Simulation summary

| Crystal | Space group | Case | Method | Result |
|---|---|---|---|---|
| lapieite (CuNiSbS₃) | - | (010)-oriented surface, d_slab = 3.7 Å | LDA | electron affinity 5.1 eV |
| Ge1 S2 Si1 | #5 | - | evGW0@r²SCAN | calculated band gap 1.2 eV |